Simulation summary

With HSE06+D3(BJ), we obtain for monoclinic Pt2SnSTe5 (space group Cm) (remark: doubtful: it includes the strain energy of another functional's geometry) a formation energy of -0.33 eV/atom.
Calculations on Ir8Te5S7 (space group P1) with GGA-PBEsol yield a formation energy of -0.14 eV/atom.